## substitutional Nb on the Cu site in amorphous Cu50Ta50, site average
RPBE on r2SCAN geometries results
remark: not checked against measurements; a learned potential made the glass; only 1 site gave a value; sites were chosen for an easy hop of the host's atom
dopant–vacancy pair binding energy, adjacent Cu vacancy, positive if attractive: -0.15 eV
energy barrier for hopping into an adjacent Cu vacancy: 0.55 eV